r2SCAN meta-GGA gives KIn4 (I4/mmm) an orbital-resolved DOS at E_F for In 5s (eV⁻¹ per In atom) of 0.043 and an orbital-resolved DOS at E_F for In 5p (eV⁻¹ per In atom) of 0.25. r2SCAN meta-GGA predicts that Y4SiCSb (Cmcm, no. 63) has a wavelength of the reflectance dip of 460 nm and a reflectance at the dip of 37 %. r2SCAN+U predicts that the thallium nickel hafnium oxide Tl2NiHfO6 (R3, no. 146) has a ⟨V_Bader⟩(Tl) of 16.0 Å³, a ⟨V_Bader⟩(Ni) of 8.9 Å³, a ⟨V_Bader⟩(Hf) of 9.9 Å³ and a ⟨V_Bader⟩(O) of 12.4 Å³. r2SCAN shifted to the HSE06 gap gives BaCuRuF7 (Cc) a refractive index at 589 nm at 6° to the c axis of 1.77, an index of refraction along b at a wavelength of 589 nm of 1.80 and an index of refraction at 589 nm approximately perpendicular to the bc-plane of 2.04.